Relaxed structures from a DFT study of the gas-phase protolysis Ti(CH3O)3Cl + CH3OH → Ti(CH3O)4 + HCl

They can include metastable forms and fragments. Learned potentials proposed many of the starting structures.

The reactants' complex (4 C, 1 Cl, 13 H, 4 O and 1 Ti atoms, singlet), relaxed in ωB97X-D3(BJ):
23
pbc="F F F"
Ti -0.404 -0.146 0.374
C -2.689 1.457 -0.85
H -3.244 1.052 -1.712
H -3.299 1.341 0.062
H -2.5 2.53 -1.024
O -1.473 0.773 -0.698
C 1.291 2.226 -0.089
H 1.428 3.009 0.676
H 2.228 2.134 -0.666
H 0.485 2.541 -0.776
O 0.98 1.001 0.528
C -0.279 -1.848 -2.034
H 0.664 -1.863 -2.608
H -0.953 -1.097 -2.484
H -0.752 -2.842 -2.115
O -0.022 -1.551 -0.684
Cl -1.944 -0.163 2.099
C 2.093 -1.495 1.851
H 2.432 -2.247 2.58
H 2.593 -0.53 2.024
H 2.32 -1.843 0.835
O 0.671 -1.351 1.916
H 0.374 -1.09 2.797
